Simulation summary

According to r2SCAN+D3(BJ), Ga2Al2Se3S (P3m1) (at 1 GPa) has a lattice constant a of 3.683 Å, a lattice parameter c of 31.52 Å, a volumetric mass density of 4.149 g/cm3, an average nearest-neighbor distance of 2.408 Å, a minimum distance from Se to its nearest neighbors of 2.419 Å and a longest Se–neighbour distance in the first coordination sphere of 2.437 Å. At the GGA-PBEsol level, Ti4MnAu3 (P4/mmm) (on the lattice of Ti4MnCu3) shows a net magnetization of 0.0 μB per atom.